Calculated properties

Formula	Symmetry	Functional	Optical reflectivity R at 450 nm [%]	Optical reflectivity R at 550 nm [%]	Optical reflectivity R at 633 nm [%]	Optical reflectivity R at 650 nm [%]
Nb<sub>2</sub>VRu<sub>9</sub>	P4/mmm, tetragonal	r²SCAN	69	66	65	66